Calculated properties

C20H18O (P-1, #2) by r²SCAN+rVV10 -> 2p-projected electron count per C site in the occupied bands 2.8, band center ε_2p − E_VBM of occupied C states -4.91 eV, 1s-projected electron count per H site in the occupied bands 0.7, band center ε_1s − E_VBM of occupied H states -5.58 eV, 2p-projected electron count per O site in the occupied bands 4.6, band center ε_2p − E_VBM of occupied O states -3.96 eV